{"formula": "m-HfO2", "case": "Sr dopant on a Hf site neighboring a C dopant on an O site (SrHf–CO)", "xc": "DFT-HSE06", "remark": "the host may rearrange around Sr_Hf(0)", "binding energy Eb (neutral defects, positive = bound) [eV]": 5.07}